Calculated properties

Formula, Space group, Case, Theory, Remark, Result
Ti4Ru5Ni, P4/mmm, -0.5% biaxial strain in the (110) plane, PET-OMat-S (machine-learned potential), -, "ΔE vs. the undeformed cell 0.796 meV atom⁻¹; average in-plane normal stress (+ tensile, − compressive) -1.837 GPa"
ordered Sc0.875In0.125N, "P2/m, monoclinic", -2.4% [001] uniaxial strain, PBE, -, "ΔE vs. the undeformed cell 7.932 meV atom⁻¹; σ (uniaxial, tension positive) -8.807 GPa"
ordered Ga0.5Al0.5P, "R3m, rhombohedral", under biaxial strain of -0.75% in the (11-20) plane, LDA, -, "ΔE vs. the undeformed cell 1.381 meV atom⁻¹; average in-plane normal stress (+ tensile, − compressive) -1.415 GPa"
Bi6Te5Se, "P3m1, trigonal", "-3% (0001) biaxial strain, out-of-plane dimension fixed", PBE+D3, doubtful: it includes the strain energy of another functional's geometry, ΔE vs. the undeformed cell 32.79 meV atom⁻¹
MgCdHF3, Cmcm, +1% biaxial strain in the (001) plane, PET-OMat-S (machine-learned potential), -, "ΔE vs. the undeformed cell 0.830 meV atom⁻¹; average in-plane normal stress (+ tensile, − compressive) 1.018 GPa"
GaB4N3P2, "R3m, rhombohedral", under biaxial strain of +2% in the (0001) plane, GFN1-xTB (tight binding), -, "ΔE vs. the undeformed cell 9.413 meV atom⁻¹; average in-plane normal stress (+ tensile, − compressive) 7.567 GPa"
Li2GeMoO6, "R-3, rhombohedral", "[11-20], [1-100] shear strain component = +1.5%", PET-OMat-S (machine-learned potential), -, ΔE vs. the undeformed cell 0.813 meV atom⁻¹; shear stress σs 1.717 GPa
high quartz (SiO2), -, "+1.5% strain along [1-100], no Poisson relaxation", PBEsol, -, "ΔE vs. the undeformed cell 1.705 meV atom⁻¹; σ (uniaxial, tension positive) 2.963 GPa"
ZrSe2, -, "sheet, +2.4% uniaxial strain along a shortest lattice vector", GFN1-xTB (tight binding), -, "ΔE vs. the undeformed cell 3.339 meV atom⁻¹; σ2D (uniaxial, tensile positive) 1.019 N/m"
Nb2W3C2N3, "Pm, monoclinic", under biaxial strain of +2% in the (010) plane, PET-OMat-S (machine-learned potential), -, "ΔE vs. the undeformed cell 20.19 meV atom⁻¹; average in-plane normal stress (+ tensile, − compressive) 14.39 GPa"
Sc3Al2InN6, C2/m, "+3% biaxial strain in the (001) plane, other dimensions held", PBEsol, doubtful, ΔE vs. the undeformed cell 28.36 meV atom⁻¹
GeSi2O6, "C222, orthorhombic", +1% [100] uniaxial strain, PET-OMat-S+D3(BJ) (machine-learned potential), -, "ΔE vs. the undeformed cell 0.525 meV atom⁻¹; σ (uniaxial, tension positive) 1.154 GPa"
CuO, "P42/mmc, tetragonal", "-4.5% (001) biaxial strain, out-of-plane dimension fixed", CHGNet 0.3.0 (machine-learned potential), -, "ΔE vs. the undeformed cell 35.30 meV atom⁻¹; average in-plane normal stress (+ tensile, − compressive) -13.22 GPa"
RhCo4Ni2, "R3m, rhombohedral", under biaxial strain of -1.5% in the (0001) plane, PET-OMat-S (machine-learned potential), -, "ΔE vs. the undeformed cell 6.066 meV atom⁻¹; average in-plane normal stress (+ tensile, − compressive) -5.891 GPa"
ScTaH2, Pmmm, -1.5% biaxial strain in the (001) plane, PET-OMat-S (machine-learned potential), -, "ΔE vs. the undeformed cell 2.926 meV atom⁻¹; average in-plane normal stress (+ tensile, − compressive) -2.840 GPa"
stannite-type Cu2ZnGeTe4, -, "+3% strain along [001], no Poisson relaxation", r2SCAN, -, "ΔE vs. the undeformed cell 5.662 meV atom⁻¹; σ (uniaxial, tension positive) 2.174 GPa"
w-InN, -, "-2.25% (0001) biaxial strain, out-of-plane dimension fixed", PET-OMat-S+D3(BJ) (machine-learned potential), -, "ΔE vs. the undeformed cell 15.80 meV atom⁻¹; average in-plane normal stress (+ tensile, − compressive) -7.416 GPa"
NaSrTa2O6, "Cmmm, orthorhombic", under biaxial strain of -1% in the (001) plane, PET-OMAD-S (machine-learned potential), -, "ΔE vs. the undeformed cell 2.358 meV atom⁻¹; average in-plane normal stress (+ tensile, − compressive) -2.982 GPa"
TiSi3O8, "Cmmm, orthorhombic", under biaxial strain of -2.4% in the (100) plane, rigid-ion Morse (force field), -, "ΔE vs. the undeformed cell 18.89 meV atom⁻¹; average in-plane normal stress (+ tensile, − compressive) -14.78 GPa"
Na2TeO3, "Pma2, orthorhombic", -0.75% [100] uniaxial strain, PET-OMAD-S (machine-learned potential), -, "ΔE vs. the undeformed cell 0.253 meV atom⁻¹; σ (uniaxial, tension positive) -0.699 GPa"
Ge5Si9, C2, "+1.6% biaxial strain in the (001) plane, other dimensions held", Tersoff (force field), -, "ΔE vs. the undeformed cell 6.868 meV atom⁻¹; average in-plane normal stress (+ tensile, − compressive) 3.191 GPa"
VSnS4, -, "two-dimensional (2D) nanosheet, +1% in-plane biaxial strain", PET-OMat-S (machine-learned potential), -, "ΔE vs. the undeformed cell 1.855 meV atom⁻¹; average in-plane stress σ2D (+ tensile, − compressive) 0.797 N/m"
Cs6OBr4, "R-3c, rhombohedral", under biaxial strain of +0.8% in the (0001) plane, PBE, -, "ΔE vs. the undeformed cell 0.293 meV atom⁻¹; average in-plane normal stress (+ tensile, − compressive) 0.141 GPa"
ordered PbHf0.5Ti0.5O3, "P4mm, tetragonal", +0.5% [001] uniaxial strain, MACE-MPA-0+D3(BJ) (machine-learned potential), -, "ΔE vs. the undeformed cell 0.103 meV atom⁻¹; σ (uniaxial, tension positive) 0.474 GPa"